Computed values

Q: What does CCSD(T)//ωB97X-D3(BJ) give for the reaction COBr(g) → CO(g) + Br(g) (remark: not checked against measurements)?
A: The bond dissociation energy at 0 K is -0.17 eV.

Task: estimate the scalar-relativistic CCSD(T) result for an isolated pair of neutral Si and Y atoms (lowest electronic state found, head-on collision, by centre-of-mass energy) (remark: not checked against measurements).
Answer: classical turning point at 1 eV 1.907 angstrom, classical turning point at 30 eV 1.317 angstrom, classical turning point at 100 eV 1.032 angstrom, classical turning point at 300 eV 0.753 angstrom, classical turning point at 1000 eV 0.516 angstrom and classical turning point at 3000 eV 0.3406 angstrom

Q: What does transition-state theory on r²SCAN+rVV10 give for the reaction N-H* + Si2H6 → N-SiH2(SiH3)* + H2 on NH2/NH-terminated amorphous Si3N4 (4.3 NH2/nm², 4.3 NH/nm²) (1.16 nm² slab cell, gas phase at 10 Pa) (remark: this method missed its lab check on sticking probabilities; a lower path may exist; its edge-sharing tetrahedra may be unusually reactive; one patch of a glass that a learned potential made; the slab has a lower form)?
A: The k_B T² d ln k/dT for the reaction from the adsorbed state at 250 °C is 1.22 eV, the base-10 logarithm of the Arrhenius A factor for reaction from the adsorbed precursor state in s⁻¹ at 250 °C is 11.5, the base-10 logarithm of the unimolecular rate constant from the adsorbed state in s⁻¹ at 250 °C is -0.3, the lg(k_rev/s⁻¹), T = 250 °C is -5.2 and the log10 of the reaction probability at 250 °C is -12.5.

Task: estimate the r²SCAN-D4/SMD//B3LYP-D4 with 12 explicit outer waters result for the aqueous acid–base equilibrium [Cu(C6H6O7)(H2O)3] ⇌ H⁺ + [Cu(C6H5O7)(H2O)3]⁻ (ligand, in any protonation state: citrate) (remark: the same calculation in ωB97M-V/SMD missed its lab check; the method's mean absolute error on like measurements is 2.6 log units).
Answer: negative base-10 logarithm of the acid dissociation constant at 25 °C 1.8

Task: estimate the r²SCAN-D4/SMD//B3LYP-D4 result for the wet-etch step in which aqueous OH⁻ breaks the Si-H bond of the silicon model cluster Si(SiH3)3-H (3 additional explicit water molecules, 1 M etchant, associative mechanism) (remark: this method missed its lab check).
Answer: Gibbs energy change ΔG for forming the prereaction complex from the separated reactants at 25 °C 34.3 kJ mol⁻¹, relative Gibbs energy of TS1 (Si-O formation, 25 °C, separated reactants taken as zero) 52.4 kJ mol⁻¹, free energy ΔG of the reaction intermediate referenced to infinitely separated reactants (adduct, 25 °C) 39.5 kJ mol⁻¹, Gibbs free energy of TS2 (Si–H bond cleavage with H transfer) relative to the separated reactants at 25 °C 64.7 kJ mol⁻¹ and product-complex free energy at 25 °C, referenced to the free reactants -55.0 kJ mol⁻¹

Q: What does transition-state theory on RPBE//r²SCAN+rVV10 give for the reaction Cl* + H* → HCl(g) (recombinative desorption; both atoms leave one Si atom) with both atoms from the first of two neighbouring top atoms that aren't dimerised (SiH-Cl and SiH-H) on otherwise hydrogen-covered germanium (001)-(2×1) surface with a silicon top layer (surface supercell of 2.56 nm²) (remark: r2SCAN+rVV10 missed its lab check on barriers)?
A: The log10 of the rate constant in s⁻¹ at 300 °C is -6.4, the log10 of the rate constant in s⁻¹ at 400 °C is -3.4 and the log10 of the rate constant in s⁻¹ at 500 °C is -1.1.

Task: estimate the r²SCAN+rVV10 result for an unsupported 8-cation-layer (101) slab cleaved from ferroelectric o-HfO2 (Pca21) (c-axis polarization, 1 NH3 added to each side of the slab, in-plane cell area 36 Å²) (remark: not checked against measurements; it may have no barrier to the lower form; sensitive to the arrangement of H; only metastable).
Answer: difference in vacuum energy level, positively poled face minus negatively poled face -2.24 eV and change in ionization potential relative to the bare film (from the bulk VBM, averaged over both surfaces) -0.22 eV

Q: What does r²SCAN+rVV10 give for the etch step H2O2(g) → H2O (near the surface, with no covalent bond to it) + O (on its neighbour Si and the site's own Si), with the surface's Si-Si (the named bond) parted (the first reaction of H2O2 near the Si-Si back bond of (*Si)2Si(OH)2; once the site has reacted with 1 H2O) on Si(100)-(2×1), with one H on each dimer atom (1.18 nm² cell) (remark: not checked against measurements)?
A: The ΔE_ads before reaction (negative if bound) is -0.60 eV and the reaction energy from the separated reactants to the product is -5.80 eV.

Task: estimate the rev-vdW-DF2 result for Hf in place of one Rh atom 2.2 Å below the Rh(111) surface.
Answer: height of Hf relative to the top atomic plane of the clean surface -2.06 angstrom, Hf displacement from the ideal lattice site 0.09 angstrom, minimum Hf–Rh interatomic distance 2.67 angstrom, Bader effective charge of Hf 1.60 e and maximum atomic displacement d_max in the host 0.10 angstrom

Q: What does CCSD(T)//ωB97X-D3(BJ) give for the gas-phase dissociative electron attachment e⁻ + GeHMe3 → GeMe3 + H⁻ (remark: not checked against measurements)?
A: The E_th (thermochemical, 0 K) is 2.95 eV.

Q: What does HSE give for a defect pair of a H interstitial and a B substitutional on Si in sinoite (disilicon dinitride oxide) (charge -1, spin 1/2, about C1 symmetry, nucleus: N with 3 Si at 1.71 to 1.74 Å, 2.59 Å from the atom with the most spin) (remark: this charge is never the stable one)?
A: The p-projected spin magnetization within the atom's PAW sphere is 0.018 electrons.

Task: estimate the ωB97M-V//PBE0-D3(BJ) result for the gas-phase reaction Co(MeCp)(chd) → Co(MeCp) + chd (chd: 1,3-cyclohexadiene) (remark: not checked against measurements; unsure, as CCSD(T) disagrees).
Answer: enthalpy of bond dissociation at 298 K 227.9 kJ mol⁻¹, ΔG_rxn at 298 K and 1 bar 166 kJ mol⁻¹, ΔG_rxn at 500 K and 1 bar 122 kJ mol⁻¹ and ΔG_rxn at 700 K and 1 bar 78 kJ mol⁻¹

Task: estimate the r²SCAN+rVV10 result for wurtzite AlN alloyed with Er at 16.7% of the cation sites (zero pressure, one Al40Er8N48 SQS, single-domain state) (remark: not checked against measurements).
Answer: stiffness coefficient C11 324 GPa, stiffness coefficient C12 140 GPa, stiffness coefficient C13 120 GPa, stiffness coefficient C33 293 GPa and stiffness coefficient C44 99 GPa

Task: estimate the r²SCAN-D4/SMD//B3LYP-D4 result for OH⁻ attack on a SiF3-GeH3 cluster representing SiGe with Si–Ge bond rupture in aqueous medium (3 additional explicit water molecules, 1 M etchant, associative mechanism) (remark: this method missed its lab check; the change with temperature is unreliable; ωB97M-V's barriers for Ge and SiGe are far above those from measured etch rates).
Answer: log10 of the Eyring rate constant per bond (s⁻¹) at 80 °C and 1 M etchant 5.7

Q: What does LAK on r²SCAN geometries give for an O atom (bonded to 1 In and 3 Zn; 2.83 Å from the defect) at an O vacancy holding one H (charge +1; as H on metal; the missing O was bonded to 2 In and 2 Zn; nearest metals Zn at 2.0 Å, Zn at 2.1 Å, In at 2.1 Å, In at 2.4 Å and Zn at 3.4 Å) in amorphous In-Zn-O with In:Zn = 1:2 (remark: such values missed their lab check; a learned potential made the glass)?
A: The ¹⁷O quadrupole coupling constant (C_Q) is -3.98 MHz.

Task: estimate the ωB97M-V//ωB97X-D3(BJ) result for the dissociation of rearranged FeI2(CO)2⁺ into FeI(CO)2 and I⁺ in the gas phase (remark: not checked against measurements; includes a large, rough spin-orbit shift; spin-contaminated).
Answer: energy change on dissociation at 0 K 3.73 eV

Task: estimate the harmonic transition-state theory on r²SCAN+rVV10//rev-vdW-DF2 result for the dissociation of adsorbed SiH3CH3 into adsorbed CH3 and SiH3 on Si-terminated C49 TiSi2(021) (lattice parameters a < c < b) (remark: the same calculation in rev-vdW-DF2 missed its lab check on barriers).
Answer: log10(k_f/s⁻¹) at 200 °C -3.8, log10(k_f/s⁻¹) at 300 °C -1.1, log10(k_f/s⁻¹) at 400 °C 0.8, log10 of the reverse rate constant in s⁻¹ at 300 °C, per site at unit coverages -11.4 and reactive sticking coefficient at 300 °C (log10) -14.1

Q: What does r²SCAN+rVV10 give for a rearranged configuration of the OH-covered amorphous InGaZnO4 surface after exchange of 6.9 OH groups per nm² for F (cell area 1.16 nm²) (remark: one patch of a glass that a learned potential made)?
A: The initial mean Bader charge of surface Zn later bonded to 1 added F is 1.33 e, the mean QTAIM (Bader) atomic charge of surface Zn in the modified surface, 1 added F attached is 1.38 e, the mean interatomic distance, prior to modification, along the Zn–O back bonds that stay intact, for surface Zn binding 1 added F is 1.995 angstrom and the mean Zn–O back-bond length after modification, intact back bonds of surface Zn bonded to 1 added F is 2.003 angstrom.

Q: What does r²SCAN with HSE06 band edges give for a Sr substitutional on Ti in rhombohedral barium titanate in R3m, no. 160 (chemical potentials referenced to the elemental phases) (remark: not checked against measurements)?
A: The defect formation enthalpy with the Fermi energy at midgap is 5.04 eV and the most stable charge state with the Fermi level at midgap is -2 e.

Q: What does GGA-PBEsol give for Sc4BCl6 in Pbam, no. 55 (r2SCAN-relaxed structure, c < a < b)?
A: The ⟨v_F⟩ is 2.52 ×10⁵ m/s.

Task: estimate the r²SCAN+rVV10 result for a surface Al atom (bonded to 3 O, and to F of the adsorbate; 0.2 Å above the adsorbate-free surface's top heavy atom) beside intact adsorbed CF4 on bare (0001) surface of α-Al2O3 (coverage 0.73 × 10¹⁴ cm⁻²).
Answer: length of the Al–O bond 1.70 angstrom and surface–adsorbate Al–F bond length 2.05 angstrom

Task: estimate the r²SCAN ΔSCF on r²SCAN+rVV10 geometries result for a Hf atom (in C6H18HfMgN3O; bonded to O and 3 N) of the adsorbed product of the step Mg-O-H* + Hf(NMe2)4 → Mg-O-Hf(NMe2)3* + HNMe2 (earlier: MgCp2 binds at O-H and loses Cp as CpH, then H2O replaces the grafted group's Cp with OH, releasing CpH) on α-cristobalite SiO2(101) with 4.9 single silanols per nm² (coverage 0.61 per nm²) (remark: not checked against measurements; the product may have lower forms; less sure for a transition metal in a compound).
Answer: Hf 4f7/2 BE shift vs. Hf coordinated by 4 N in a free TDMAH molecule 0.70 eV, initial-state part of the Hf 4f7/2 shift (relative to Hf bonded to 4 N in gaseous Hf(NMe2)4) 1.02 eV and final-state (screening) part of the Hf 4f7/2 shift (relative to Hf bonded to 4 N in gaseous Hf(NMe2)4) -0.32 eV

Task: estimate the transition-state theory on optB88-vdW//r²SCAN+rVV10 result for the reaction [C5H7O2]* + HfI4 → I* + [C5H7O2]HfI3* at a full inhibitor layer of acetylacetone (enol) (bound by Hacac → C5H7O2* + ½ H2; 2.7 per nm²) on bare Cu(111) (1.48 nm² cell, gas at 10 Pa) (remark: not checked against measurements; a product has no bond to the surface, and might desorb; from a constrained structure, not a true saddle; the top may be a constrained point on the way into the layer; with estimated vibrations).
Answer: lg(k_rev/s⁻¹), T = 250 °C -14.8

Task: estimate the transition-state theory on optB88-vdW//r²SCAN+rVV10 result for the reaction C5H7O2* + H2O → Hacac + OH* at a full inhibitor layer of acetylacetone (enol) (bound by Hacac → C5H7O2* + ½ H2; 2.7 per nm²) on clean W(110) (1.48 nm² slab cell, gas phase at 10 Pa) (remark: r2SCAN+rVV10 missed its lab check on layers' densities and losses; the loss may only thin the layer).
Answer: log10 of the net rate per site in s⁻¹ at 150 °C, ignoring competing reactions -16.8, log10 of the net rate per site in s⁻¹ at 250 °C, ignoring competing reactions -11.9, log10 of the net rate per site in s⁻¹ at 350 °C, ignoring competing reactions -8.6 and log10 of the net rate per site in s⁻¹ at 450 °C, ignoring competing reactions -6.2